DFT results

1. Hf2ZrCoCu2Al3 [Amm2]: r²SCAN density of states at the Fermi level 0.63 per eV per atom
2. BiHfGe2O8 [I-4m2]: r²SCAN VLT (10 nm film) 81 %, bandwidth of hyperbolic dispersion 0.96 eV, average interband contribution to Im(ε) in the 800–2500 nm range 0.01
3. Zn2Cr3O8 [P-1]: r2SCAN+U average Bader volume of Zn 10.5 Å³, average Bader volume of Cr 6.8 Å³, average Bader volume of O 12.0 Å³
4. Tl2BaSnTe4 [I-42m]: r2SCAN+rVV10 enthalpy of formation -0.77 eV/atom
5. Eu3GeO5 [Cmc21]: r²SCAN enthalpy of formation -2.73 eV/atom
6. La2ZnSb4 [P-4m2]: r2SCAN+rVV10 abs(CQ) for Zn 3.29 MHz, highest Zn NQR frequency 0.987 MHz
7. Y3Pt2CuIn3 [P-62m]: r²SCAN enthalpy of formation -0.95 eV/atom
8. TiPd4Au2 [C2/m]: r²SCAN shear modulus μ 49.9 GPa, elastic modulus 137 GPa, Poisson's ratio (μ) 0.37, ρ 13.2 g cm⁻³, bulk modulus of elasticity 176 GPa, universal anisotropy factor AU 1.2